Calculated properties

1. cubic perovskite lithium strontium hydride: DD-RSH-CAM with spin-orbit coupling calculated energy gap 3.6 eV
2. CuAgSb2Se4 (space group C2/c): HSE06 with spin-orbit coupling calculated energy gap 1.4 eV
3. ordered Ga0.5Al0.5N (space group P3m1): HSE06 hybrid DFT calculated energy gap 4.2 eV
4. Ga3Ir3NbTa2Li3 (space group P3m1): r2SCAN meta-GGA calculated energy gap 0.9 eV
5. TaZr7N8 (space group Fm-3m): r2SCAN meta-GGA calculated energy gap 0.0 eV
6. CdAcPO (space group R-3m): HSE06 hybrid DFT calculated energy gap 1.1 eV
7. Ta3YLa2O12 (space group C2/c): HSEsol calculated energy gap 5.6 eV
8. SnZrTl3Se4I (space group P21): HSE06 hybrid DFT calculated energy gap 1.8 eV
9. IrCa3O6 (space group R-3): HSE06 hybrid DFT calculated energy gap 2.2 eV
10. C11H10BN2F3 (space group P1): r2SCAN+rVV10 calculated energy gap 1.7 eV
11. MoOsB4 (space group P-6m2): HSE06 hybrid DFT calculated energy gap 0.0 eV
12. YZr2N3 (space group P4/mmm): r2SCAN meta-GGA calculated energy gap 0.0 eV